Computed values

Formula, Symmetry, Theory, Result
TaNbMo2, "C2/m, monoclinic", r2SCAN, electron-phonon coupling constant λ 0.354; electrons' mean free path at 300 K 12.25 nm
HfTa2W3C6, "P4/mmm, tetragonal", PBEsol, density of states within about 0.4 eV of the Fermi level 0.382 states/eV per atom; shear modulus (Hill average) 214.6 GPa; Young's modulus (Hill average) 534.4 GPa; elastic constant C11 610.1 GPa; elastic constant C12 315.9 GPa; elastic constant C13 124.3 GPa
Li2Ca2SbBi, "P-6m2, hexagonal", optB88-vdW, lowest optical phonon at the zone centre (negative if imaginary) -78.70 cm⁻¹
NiPd4Al5, "P4/mmm, tetragonal", PET-OMat-S (machine-learned potential), bulk modulus 150 GPa